Simulation summary

Crystal & Space group & Case & Method & Remark & Result \\
\hline
bare silicon (100) surface with p(2×2) buckled dimers & - & reaction H2O → OH* + H* (dissociative adsorption), cell area 1.18 nm² & r2SCAN+rVV10 & - & zero-point correction to the activation barrier (from the adsorbed state) -0.15 eV; zero-point correction to the transition-state energy (relative to the separated reactants) -0.04 eV; zero-point correction to the adsorption energy before reaction 0.11 eV \\
B3-type BeO with Zn at 4.17% cation-site occupancy & - & σ = 0, single SQS configuration, Be$_{46}$Zn$_{2}$O$_{48}$ & r2SCAN+rVV10 & - & mean Bader charge of Be 1.75 e; mean Bader charge of Zn 1.28 e; mean Bader charge of O -1.74 e \\
reaction Ir(CH2CH)(C2H4)(acac)* → Ir(CH2CH)(acac)* + C2H4* on Ir(100) & - & acac: acetylacetonate & harmonic transition-state theory on RPBE//rev-vdW-DF2 & DFT didn't follow the whole path & log10 of the forward rate constant in s⁻¹ (200 °C) 6.1; log10 of the forward rate constant in s⁻¹ (300 °C) 7.3; log10 of the forward rate constant in s⁻¹ (400 °C) 8.1; log10 of the backward rate constant in s⁻¹ (300 °C, per site at unit coverages) 6.5 \\
monoclinic ZrO2 & P21/c & Cl on O's site next to a vacancy of O, charge 0, spin 1/2, on the O site with 3 Zr at a mean 2.09 Å and the O site with 3 Zr at a mean 2.09 Å, about C1 symmetry, nucleus: Zr with 6 O at 2.03 to 2.32 Å, 4.01 Å from the atom with the most spin & hybrid DFT (HSE06) & hardly checked against measurements for such a metal; the orbital term is left out, and may be large; the isotropic part lacks core polarization & axial ⁹¹Zr hyperfine coupling b (A∥ = a + 2b) 1.86 MHz \\
thermal ALD, film: RhAl, starting surface: RhAl(110), mixed Al/Rh termination, pulse sequence: RhH(PF$_{3}$)$_{4}$, Al(C$_{2}$H$_{5}$)$_{3}$ & - & doses: 10 Pa for 2 s then 100 Pa for 10 s, with 5 s purges & a mean-field microkinetic model on RPBE//rev-vdW-DF2 (worse than guessing on published processes) & this model missed its lab check; growth from the precursor alone may be false; saturation is unsure, as dense layers rebuild the surface; no growth of RhAl, with solid C favoured; that may be false, as this functional puts deposition too far uphill & net Al growth per cycle (200 °C) 0.00 atoms/nm²; net Rh growth per cycle (200 °C) 0.00 atoms/nm² \\
α-Al$_{2}$O$_{3}$ & - & Pt$_{i}$ center, charge +1, spin 1/2, about C1 symmetry, nucleus: Pt with 5 O at 2.02 to 2.31 Å and 1 Al at 2.19 Å, part of the defect and with the most spin & PBEsol on HSE06 geometries & transition-metal guests' couplings missed their lab check; the orbital term is left out, and may be large & axial ¹⁹⁵Pt hyperfine coupling b (A∥ = a + 2b) -296 MHz \\
O interstitial at SiO$_{2}$/polar Al$_{0.25}$Ga$_{0.75}$N interfaces & - & 0.5 Å into the amorphous SiO2 from interface 2, the N face, (000-1), of Al0.25Ga0.75N against SiO2, bonded to 1 Ga + 1 Si at charge +2, bonded to 1 Ga + 1 Si at charge -2, Fermi level at the VBM of Al0.25Ga0.75N, against O2 molecules & HISS & one site in one model; the defect moves or rebonds away from this site; not checked against measurements & formation energy (charge +1) -1.34 eV; formation energy (charge 0) -0.08 eV \\
bare InP(110) & - & C atom (bonded to 3 F and C; one of 2 alike) of intact adsorbed hexafluoroacetylacetone (enol), coverage 0.68 per nm² & r2SCAN+rVV10 & - & shortest bond length C-F 1.33 Å; longest bond length C-F 1.37 Å; bond length C-C 1.52 Å; height above the adsorbate-free surface's top heavy atom 2.4 Å \\
the gas-phase dissociative electron attachment e⁻ + Pd(MeCp)(allyl) → Pd(MeCp) + allyl⁻ & - & - & B2GP-PLYP-D3(BJ)//ωB97X-D3(BJ) & not checked against measurements & thermochemical threshold energy at 0 K 2.92 eV \\
amorphous oxide with a metal composition of In:Ga:Zn = 10:1:1 & - & O atom (bonded to 4 In; 3.06 Å from the defect) at an O vacancy (charge 0; the missing O was bonded to 3 In; nearest metals In at 2.1 Å, In at 2.2 Å, In at 2.8 Å, In at 3.6 Å and In at 3.6 Å) & LAK on r2SCAN geometries & such values missed their lab check; a learned potential made the glass; it may ionize in a larger cell; includes a lasting rearrangement of the glass & quadrupole coupling C_Q of ¹⁷O 2.90 MHz \\
amorphous In-Ga-Zn oxide (In:Ga:Zn = 2:1:3) & - & O atom (bonded to 1 Ga and 3 Zn; 3.84 Å from the defect) at interstitial H (charge +1; as a hydroxyl; nearest metals Zn at 2.6 Å, Ga at 2.8 Å, In at 2.8 Å, In at 2.8 Å and Ga at 2.9 Å) & DFT (r2SCAN) & not checked against measurements; a learned potential made the glass; includes a lasting rearrangement of the glass; without the cell's charged background, about 0.2 eV higher per unit of positive charge; with the core hole its sign may differ & initial-state O 1s binding-energy shift (relative to its element's mean in the defect-free film) 0.30 eV; initial-state O 1s binding-energy shift (relative to the same atom without the defect) 0.17 eV \\
the aqueous cleavage of the Si-Si bond of Si(OH)F-Si on an edge of a ten-atom cage cut from silicon and capped with H, as on a (100) face (a cluster model of silicon) by HF with H3O⁺ & - & 3 further explicit waters, etchant at 1 mol/L, its parts already together, associative path & LC-ωPBE-D3(BJ)/SMD//B3LYP-D4 & this method missed its lab check; the change with temperature is unreliable & log10 of the Eyring rate per bond in s⁻¹ (80 °C, 1 mol/L of preassociated etchant) -4.6 \\
free-standing (011) slab of polar orthorhombic (Pca21) Hf$_{0.5}$Zr$_{0.5}$O$_{2}$ with 12 cation layers & - & c as the polar axis, Hf layers alternating with Zr layers, 37 Å² surface cell with 3 H$_{2}$O added to each side and 1 H⁺ removed from the positive side and placed on the negative side & r2SCAN+rVV10 & not checked against measurements; the bare film is only metastable & energy change from the bare film (per cell, taking up H2O, negative if favorable) -11.149 eV \\
monoclinic HfO$_{2}$ & No. 14 & nearest-neighbor In$_{Hf}$–Lu$_{Hf}$ pair, spin state with total moment 1 μB for defect charge -1 and 0 μB for defect charge -2, metastable form of the defect at charge -2 & DD-r2SCAN & one charge is never the lowest (negative U); the pair isn't bound at some charges; such values missed their lab check & effective phonon energy (charge -1, along the -1/-2 configuration coordinate) 27 meV; relaxation energy (charge -2, from the geometry of charge -1) 1.34 eV; Huang Rhys factor (charge -2, from the geometry of charge -1) 40; effective phonon energy (charge -2, along the -1/-2 configuration coordinate) 29 meV; emission width at 0 K (electron capture at charge -1) 0.54 eV \\
hydroxylated α-cristobalite SiO$_{2}$(101) (single silanols, 4.9 OH/nm²) & - & C atom (bonded to 2 H, C and Al; C-C 1.54 Å, C-Al 1.97 Å) of intact adsorbed AlEt2Cl, coverage = 0.61/nm2 & r2SCAN on r2SCAN+rVV10 geometries & - & Bader charge of C (ground state) -0.59 e; Bader charge of C (with the core hole, counting its charge) -1.33 e; adsorbate's gain of Bader electrons with the core hole (which overstates the charge transfer) 0.08 \\
saddle point for O migration into the Ru(10$\bar{1}$1) surface & - & 10.6×10¹⁴ O atoms/cm² adlayer (7 per cell), weakest-bound atom, others on the surface, between most stable sites at ≤ 2.15 Å and 2.15–4.3 Å depth & rev-vdW-DF2 & - & vibrational frequency of O in the fixed host (lower of two modes across the path) 698 cm⁻¹; vibrational frequency of O in the fixed host (higher of two modes across the path) 746 cm⁻¹ \\
reaction Co(Me-amd)2* → Co(CH3NC(CH3)NCH2)(Me-amd)* + H* on Co/Si-terminated CoSi(100) precovered with 6.4 Cl per nm² & - & 1.56 nm² cell, Me-amd: N,N'-dimethylacetamidinate & harmonic transition-state theory on RPBE//rev-vdW-DF2 & the barrier may be far too high, as the path may not begin at the reactant's lowest pose; the surface itself rearranges; the layer rearranges into a higher form than its reference, and a lower one may exist; the barrier may be too low, as DFT didn't follow the whole path; may be too fast, as any rise to the separated fragments isn't counted; the reactant is unbound in this method, so this means little & log10 of the forward rate constant in s⁻¹ (200 °C) 2.9; log10 of the forward rate constant in s⁻¹ (300 °C) 4.7; log10 of the forward rate constant in s⁻¹ (400 °C) 6.0 \\
c-BN & - & Cu substitutional on B, charge -1, spin 1/2, about Cs symmetry, nucleus: N with 3 B at 1.49 to 1.51 Å and 1 Cu at 1.81 Å, 1.81 Å from the atom with the most spin & hybrid DFT (HSE06) & - & isotropic ¹⁴N hyperfine coupling a 7.95 MHz; axial ¹⁴N hyperfine coupling b (A∥ = a + 2b) 5.72 MHz; quadrupole coupling eQVzz/h of ¹⁴N -1.67 MHz; field-gradient asymmetry η 0.05; net spin on the atom (in its Voronoi cell) 0.087 electrons; net s spin on the atom (in its PAW sphere) 0.004 electrons \\
amorphous Ga-Zn mixed oxide with a molar Ga-to-Zn ratio of 1:5 & - & H atom (neighbours Ga at 1.64 Å (which has 3 O), Zn at 1.74 Å (3 O); nearest O at 2.60 and 2.80 Å) at an O vacancy holding two H (charge 0; as two H on metals; the missing O was bonded to 1 Ga and 3 Zn; nearest metals Ga at 1.6 Å, Zn at 2.1 Å, Zn at 2.2 Å, Zn at 3.0 Å and Zn at 3.5 Å) & DFT (r2SCAN) & such values missed their lab check, which had only other elements; a learned potential made the glass; includes a lasting rearrangement of the glass & quadrupole coupling C_Q of ²H 0.063 MHz; field-gradient asymmetry η 0.46 \\
4H-SiC & - & nearest-neighbor As$_{Si}$–H$_{i}$ pair, at the k site of the Si sublattice, magnetization 0 μB (charge state +2) and 1 μB (charge state +1), metastable geometry in charge state +2 & hybrid DFT (HSE06) & one charge is never the lowest (negative U); the pair isn't bound at some charges; one vibration describes it poorly; such values missed their lab check & Huang Rhys factor (charge +2, from the geometry of charge +1) 9.1; effective phonon energy (charge +2, along the +2/+1 configuration coordinate) 153 meV; effective phonon energy (charge +1, along the +2/+1 configuration coordinate) 147 meV \\
amorphous Ga-Zn mixed oxide with a molar Ga-to-Zn ratio of 5:1 & - & O atom (bonded to 2 Ga and 1 Zn; 3.47 Å from the defect) at interstitial H (charge -1; as a hydroxyl; nearest metals Ga at 2.3 Å, Ga at 2.4 Å, Ga at 2.6 Å, Ga at 2.7 Å and Zn at 3.1 Å) & LAK on r2SCAN geometries & such values missed their lab check; a learned potential made the glass; metals trap two of the electrons & quadrupole coupling C_Q of ¹⁷O 5.84 MHz \\
a single Sb adatom at a B step (with a triangular microfacet) of Pd(111) & - & - & r2SCAN+rVV10 & this method missed its lab check on barriers; the slab's magnetism may be an artefact & hopping barrier on the upper terrace 0.132 eV; hopping barrier along the step's foot 0.623 eV; barrier for descending the step by exchange, from its upper edge 0.046 eV; Ehrlich-Schwoebel barrier by exchange (descent saddle less terrace saddle) 0.095 eV \\
wurtzite ZnO & - & nearest-neighbor Cu$_{Zn}$–Mg$_{Zn}$ pair, charge +1, spin 1, about C1 symmetry, nucleus: O with 1 Cu at 1.89 Å, 1 Mg at 1.97 Å and 2 Zn at 2.03 to 2.04 Å, 1.89 Å from the atom with the most spin & hybrid DFT (HSE06) & - & principal ¹⁷O hyperfine value (smallest in size) 2.43 MHz; principal ¹⁷O hyperfine value (middle in size) -6.19 MHz; principal ¹⁷O hyperfine value (largest in size) -31.4 MHz; core-polarization part of the isotropic ¹⁷O hyperfine coupling 11.6 MHz \\
H atom transfer from adsorbed CH$_{2}$NH$_{2}$ to the Al-terminated NiAl(100) surface, leaving CH$_{2}$NH* & - & - & rev-vdW-DF2 & - & N-H distance in the transition state (breaking bond) 1.58 Å; magnitude of the transition state's imaginary frequency (rigid slab) 1166 cm-1; net Bader charge on the adsorbate in the transition state -1.61 e; zero-point correction to the forward barrier -0.24 eV \\